Simulation summary

LDA gives a neutral La interstitial in SrLa2Bi9 [P4/mmm] (24-atom cell, from the pure elements) (remark: doubtful: it includes the strain energy of another functional's geometry) an E_form of -0.17 eV.
HSE06 gives a neutral Sr-on-In antisite (Sr_In) (site 3 of 4) in SrMg2In9 [P4/mmm] (24-atom cell, from the pure elements) (remark: doubtful: it includes the strain energy of another functional's geometry) an E_form of -0.39 eV.
HSE06 predicts that a neutral S monovacancy (V_S) (next to 2 Al, 1 Cd and 1 Cu) in CuCdAlS3 [Cm] (36-atom cell, from the pure elements) (remark: doubtful: it includes the strain energy of another functional's geometry) has an E_form of 3.74 eV.
r2SCAN+SOC gives a neutral Zr monovacancy (V_Zr) (site 1 of 2) in Zr3TiN4 [Cmmm] (32-atom cell, from the pure elements) an E_form of 2.16 eV.
HSE06 predicts that a neutral Te-on-Zn antisite (next to 1 S and 3 Te) in Zn8SSeTe6 [Pmm2] (32-atom cell, from the pure elements) (remark: doubtful: it includes the strain energy of another functional's geometry) has an E_form of 3.88 eV.
r²SCAN predicts that a neutral Cu monovacancy (V_Cu) (12-fold site) in Cu7Zn2 [P-62m] (27-atom cell, Zn-rich) (remark: doubtful) has an E_form of 0.79 eV.
LDA predicts that a neutral S monovacancy (V_S) (site 1 of 3) in NbPtS3Se [Pm] (24-atom cell, from the pure elements) (remark: doubtful: it includes the strain energy of another functional's geometry) has an E_form of 1.91 eV.
PET-OMAD-S (machine-learned potential) predicts that a neutral Mo monovacancy (V_Mo) in NbMoS2Se2 [P-6m2] (24-atom cell, from the pure elements) (remark: doubtful: it includes the strain energy of another functional's geometry) has an E_form of 5.28 eV.
r2SCAN+SOC predicts that a neutral S monovacancy (V_S) (site 1 of 3) in TaMoS3Se [P-3m1] (36-atom cell, from the pure elements) (remark: doubtful: it includes the strain energy of another functional's geometry) has an E_form of 3.34 eV.
GGA-PBEsol predicts that a neutral Pd interstitial in ErPd3S4 [Pm-3n] (32-atom cell, from the pure elements) has an E_form of 1.23 eV.
PET-OMat-S (machine-learned potential) predicts that a neutral Fe monovacancy (V_Fe) (next to 9 Fe and 3 Ni) in Fe2CoNi [Cm] (36-atom cell, from the pure elements) has an E_form of 1.51 eV.
MACE-MPA-0 (machine-learned potential) gives a neutral Co vacancy (site 7 of 13) in Co13Pd [Cm] (42-atom cell, Pd-rich) an E_form of 1.73 eV.
MACE-MPA-0+D3(BJ) (machine-learned potential) predicts that a neutral Ag vacancy in Rb2AgAsS4 [P-1] (32-atom cell, from the pure elements) has an E_form of 0.56 eV.
LDA predicts that a neutral Ag interstitial in Ag2CuAl9 [P-3] (36-atom cell, from the pure elements) (remark: doubtful: it includes the strain energy of another functional's geometry) has an E_form of 0.14 eV.
rVV10 predicts that the neutral Se self-interstitial (Se_i) in In5Ga3Se7S [P1] (32-atom cell, from the pure elements) has an E_form of 1.80 eV.
r2SCAN+SOC predicts that a neutral Al monovacancy (V_Al) (next to 8 Al and 4 Cu) in TaCuAl6 [P4/mmm] (32-atom cell, from the pure elements) has an E_form of -0.23 eV.
LDA gives a neutral Al monovacancy (V_Al) in CrVO4-type AlPO4 (48-atom cell, from the pure elements) (remark: doubtful: it includes the strain energy of another functional's geometry) an E_form of 12.48 eV.
r2SCAN+SOC predicts that a neutral Cu monovacancy (V_Cu) (next to 9 Al and 3 Mo) in WMoCu2Al8 [P312] (36-atom cell, from the pure elements) (remark: doubtful: it includes the strain energy of another functional's geometry) has an E_form of 1.22 eV.
GGA-PBEsol predicts that a neutral Sc-on-Se antisite in YScSe2 [P-3m1] (36-atom cell, from the pure elements) has an E_form of 6.57 eV.
r2SCAN+D3(BJ) predicts that a neutral Ti-on-As antisite (Ti_As) in BaTiAs2O8 [P-3] (36-atom cell, from the pure elements) (remark: doubtful: the cell isn't fully relaxed) has an E_form of -2.72 eV.
WC gives a neutral In-on-Cu antisite (In_Cu) (site 3 of 3) in ZrCu9In2 [R-3m] (36-atom cell, from the pure elements) (remark: doubtful: it includes the strain energy of another functional's geometry) an E_form of 0.61 eV.
GGA-PBEsol gives a neutral Al monovacancy (V_Al) in Ga4AlSb5 [I-4m2] (50-atom cell, from the pure elements) an E_form of 2.15 eV.
rVV10 gives a neutral Nb-on-Ru antisite (Nb_Ru) in Nb6RuIn [Pm-3] (32-atom cell, from the pure elements) (remark: doubtful: it includes the strain energy of another functional's geometry) an E_form of 0.91 eV.
GGA-PBEsol gives a neutral Ge-on-Sn antisite (Ge_Sn) in SnGe10Si [P3m1] (48-atom cell, from the pure elements) an E_form of -0.25 eV.
rVV10 gives a neutral Zr vacancy in ZrBr2I2 [P-1] (30-atom cell, from the pure elements) (remark: doubtful: it relaxed to a cell whose proportions differ from the given one's by over 8%) an E_form of 6.93 eV.
HSE06 predicts that a neutral Si interstitial in Mg15Si [P-6m2] (48-atom cell, Si-rich) (remark: doubtful: it includes the strain energy of another functional's geometry) has an E_form of 0.70 eV.
r²SCAN gives a neutral In-on-Co antisite (In_Co) in CoCuIn2 [P4/mmm] (32-atom cell, from the pure elements) an E_form of 1.82 eV.
PET-OMAD-S (machine-learned potential) gives a neutral Ti monovacancy (V_Ti) (7-fold site) in Ti2Ni2Sn [P4_2/mnm] (40-atom cell, from the pure elements) an E_form of 2.98 eV.
GGA-PBEsol gives a neutral Hf-on-Al antisite (Hf_Al) in Hf6MoAl [C2/m] (32-atom cell, from the pure elements) an E_form of 2.17 eV.
optB86b-vdW predicts that a neutral Pd-on-In antisite (Pd_In) in MnPd6In [P4/mmm] (32-atom cell, from the pure elements) (remark: doubtful: it includes the strain energy of another functional's geometry) has an E_form of 1.73 eV.
r2SCAN+SOC predicts that neutral H at an interstitial site (H_i) in Ti4TaC4 [I4/m] (36-atom cell, from the pure elements) (remark: doubtful: it includes the strain energy of another functional's geometry) has an E_form of -0.61 eV.
PET-OMAD-S (machine-learned potential) gives a neutral Te monovacancy (V_Te) (site 4 of 5) in InSb3SeTe5 [R3m] (40-atom cell, from the pure elements) (remark: doubtful: it includes the strain energy of another functional's geometry) an E_form of 1.21 eV.